With DFT-r2SCAN, we obtain for Lu6Ta3C8 (P-31m) an E_f of -0.64 eV/atom. Calculations on Li4Fe4V4O15(OH) (P1) with r²SCAN+U yield an E_f of -2.10 eV/atom. With DFT-r2SCAN, we obtain for HfTi2N3 (P63/mmc) an E_f of -1.85 eV/atom. With DFT-r2SCAN, we obtain for Ga4Rh2O9 (#165) an E_f of -1.63 eV/atom. Calculations on Ga2GeTe2 (#164) with r²SCAN+rVV10 yield an E_f of -0.33 eV/atom. Calculations on ScIr2Al (#225) with DFT-r2SCAN yield an E_f of -1.09 eV/atom. With r²SCAN+rVV10, we obtain for NaCr2Te4 (#166) an E_f of -0.57 eV/atom. Calculations on Ta7Nb2InS2 (P4/mmm) with DFT-r2SCAN yield an E_f of -0.36 eV/atom. With DFT-PBEsol, we obtain for Pt11Ge6 (#115) an E_f of -0.37 eV/atom. Calculations on ThNH (#166) with DFT-r2SCAN yield an E_f of -1.44 eV/atom. Calculations on NaPb2HoO6 (Pmc21) with DFT-r2SCAN yield an E_f of -1.87 eV/atom. With DFT-r2SCAN, we obtain for YbNiInGa (#62) an E_f of -0.52 eV/atom. With HSE06+D3, we obtain for Re8Te8Se8AtCl31 (#1) an E_f of -0.65 eV/atom. Calculations on CsPb26Se26F (#225) with DFT-r2SCAN yield an E_f of -0.73 eV/atom. Calculations on Rb2Ba3RhTa3O13 (#63) with r²SCAN+rVV10 yield an E_f of -2.93 eV/atom. Calculations on RbTl3V2O7 (#156) with DFT-r2SCAN yield an E_f of -2.04 eV/atom.